{"formula": "NdTe(100) (Fm-3m)/AgAlTe2(110) (I-42d) stack", "xc": "r²SCAN+rVV10", "remark": "this method failed a lab check: work of separation", "work of separation [J/m²]": 0.74}
{"formula": "Fm-3m LaTe(100) on R-3c LaAlO3(11-20)", "xc": "r²SCAN+rVV10", "remark": "this method failed a lab check: work of separation", "work of separation [J/m²]": 1.08}
{"formula": "SrHg(110) (Pm-3m)/CaTa4O11(11-20) (P6322) stack", "xc": "r²SCAN+rVV10", "remark": "this method failed a lab check: work of separation", "work of separation [J/m²]": 1.48}
{"formula": "Ta3B2(111) (P4/mbm)/PdTe(10-10) (P63/mmc) stack", "xc": "r²SCAN+rVV10", "work of separation [J/m²]": 2.91, "shortest distance across [Å]": 2.26, "contact potential [eV]": -0.63}
{"formula": "Fm-3m MnO(100) on Immm Na2PtO2(010)", "xc": "r²SCAN+rVV10", "work of separation [J/m²]": 1.37, "shortest distance across [Å]": 2.27, "interface dipole [eV]": 0.61}
{"formula": "Ia-3 Y2O3(110) on P-4m2 AlInAs2(112) [zincblende (110)]", "xc": "r²SCAN+rVV10", "work of separation [J/m²]": 0.86, "shortest distance across [Å]": 1.77, "interface dipole [eV]": -1.89}
{"formula": "SrCaGe(101) (Pnma)/BiVO4(001) (Pbcn) stack", "xc": "r²SCAN+rVV10", "work of separation [J/m²]": 1.79, "shortest distance across [Å]": 2.34, "interface dipole [eV]": -2.23}
{"formula": "NaLuS2(10-14) (R-3m)/NaTmS2(10-14) (R-3m) stack", "xc": "r²SCAN+rVV10", "work of separation [J/m²]": 1.31, "shortest distance across [Å]": 2.68, "interface dipole [eV]": 0.04}
{"formula": "LaCu2(0001) (P6/mmm)/YOF(0001) (R-3m) stack", "xc": "r²SCAN+rVV10", "remark": "this method failed a lab check: work of separation", "work of separation [J/m²]": 0.44}
{"formula": "NbIr3(110) (Pm-3m)/YNiSb(110) (F-43m) stack", "xc": "r²SCAN+rVV10", "remark": "this method failed a lab check: work of separation", "work of separation [J/m²]": 3.49}
{"formula": "Co(0001)/CaF2(111) stack", "xc": "r²SCAN+rVV10", "remark": "this method failed a lab check: a work of adhesion's change between two substrates", "work of separation [J/m²]": 0.49, "work of adhesion (at most twice the metal's surface energy) [J/m²]": 0.49, "contact angle [degrees]": 144}
{"formula": "Ca3GeO(110) (Imma)/Ag2GeS3(010) (Cmc21) stack", "xc": "r²SCAN+rVV10", "work of separation [J/m²]": 1.97, "shortest distance across [Å]": 1.85, "interface dipole [eV]": -1.80}
{"formula": "Ta(110)/GaN(10−10) stack", "xc": "r²SCAN+rVV10", "remark": "this method failed its lab check", "work of separation [J/m²]": 3.40, "work of adhesion (at most twice the metal's surface energy) [J/m²]": 3.40, "contact angle [degrees]": 79}
{"formula": "Ti3AlN(111) (Pm-3m)/La2GeI2(0001) (R-3m) stack", "xc": "r²SCAN+rVV10", "remark": "this method failed a lab check: work of separation", "work of separation [J/m²]": 0.58}
{"formula": "Pm-3m Ca3BiN(110) on Pnma Sr3SiO(100)", "xc": "r²SCAN+rVV10", "work of separation [J/m²]": 1.81, "shortest distance across [Å]": 2.45, "interface dipole [eV]": 0.09}
{"formula": "RhNiTe4 bilayer", "xc": "r²SCAN+rVV10", "remark": "this method failed a lab check: work of separation", "work of separation [J/m²]": 0.734}
{"formula": "CaMg2N2(10-11) (P-3m1)/K2PdCl4(001) (P4/mmm) stack", "xc": "r²SCAN+rVV10", "work of separation [J/m²]": 0.43, "shortest distance across [Å]": 2.56, "interface dipole [eV]": 0.91}
{"formula": "Nb3Al2C(100) (P4132)/HfO2(100) (Pca21) stack", "xc": "r²SCAN+rVV10", "remark": "this method failed a lab check: work of separation", "work of separation [J/m²]": 2.19}
{"formula": "NiAs(10-10) (P63/mmc)/AlInAs2(100) (P-4m2) [zincblende (110)] stack", "xc": "r²SCAN+rVV10", "remark": "this method failed a lab check: work of separation", "work of separation [J/m²]": 0.98}
{"formula": "ZrPtGe(100) (Pnma)/ScRh3(100) (Pm-3m) stack", "xc": "r²SCAN+rVV10", "work of separation [J/m²]": 5.06, "shortest distance across [Å]": 2.46, "contact potential [eV]": -1.26}
{"formula": "BaNbO3(100) (Pm-3m)/TiW(100) (Fd-3m) [bcc (100)] stack", "xc": "r²SCAN+rVV10", "work of separation [J/m²]": 2.98, "shortest distance across [Å]": 1.99, "contact potential [eV]": -1.54}
{"formula": "Sb(0001) (R-3m)/Cr3C2(001) (Pnma) stack", "xc": "r²SCAN+rVV10", "work of separation [J/m²]": 1.72, "shortest distance across [Å]": 2.51, "contact potential [eV]": -0.73}
{"formula": "Sr3V2O8(0001) (R-3m)/Sb2Te3(0001) (R-3m) stack", "xc": "r²SCAN+rVV10", "work of separation [J/m²]": 0.29, "shortest distance across [Å]": 3.37, "interface dipole [eV]": -0.56}
{"formula": "Sn(101) (I41/amd)/Ba3SnO(111) (Pm-3m) stack", "xc": "r²SCAN+rVV10", "work of separation [J/m²]": 1.44, "shortest distance across [Å]": 3.05, "contact potential [eV]": 1.80}